{"formula": "NaCu2Ta4O12", "sg": "P-4m2", "xc": "r2SCAN", "formation energy [eV per atom]": -2.57}
{"formula": "Co7Al22O40", "sg": "C2", "xc": "r2SCAN", "remark": "the magnetic order is undecided", "largest atomic moment [μB]": 2.43, "magnetisation [T]": 0.05, "lead of parallel spins over the best other order [meV per magnetic atom]": -11}
{"formula": "(SF6)(F2)", "sg": "C2/m", "case": "(112) slab", "xc": "r2SCAN+rVV10", "surface energy [J/m²]": 0.09}
{"formula": "KSbF5", "sg": "P1", "xc": "a fit to the RPA's screening (on r2SCAN's bands)", "inverse range of the screening [Å⁻¹]": 1.39}